DFT (r2SCAN) run on missing O atom with 2 H atoms added, near the boundary of amorphous Al2O3 on amorphous SiO2, 1.2 Å deep in a-Al2O3, measured from interface 1 (remark: one site in one model; the passivant doesn't stay bonded at the defect; includes a wider rearrangement of the stack; an unsure charge correction; the same calculation in HSE06 missed its lab check) finished: transition level above valence band of amorphous Al2O3 (+4/+2) = 1.60 eV